We ran r2SCAN on NaGaH4 (Cmcm, No. 63) and found that its bulk modulus is 16 GPa.
When Ti3Cu4Ga4 (Immm, No. 71) is calculated with r2SCAN, the bulk modulus is 135 GPa.
We ran r2SCAN on CrAl3 (I4/mmm, No. 139) and found that its bulk modulus is 102 GPa.
When LiSbO3 (Pnna, No. 52) is calculated with r2SCAN, the bulk modulus is 116 GPa.